First-principles data

| Crystal | Method | Formation energy (reference: atom in c-Si) [eV] |
|---|---|---|
| Si jump along O–Si(IV)–O around site 8 (128° and 133° Si–O–Si angles) at a rough, -1.2%-strained (001) Si–SiO2 interface | r2SCAN (VASP, on a learned potential's structure) | 2.79 |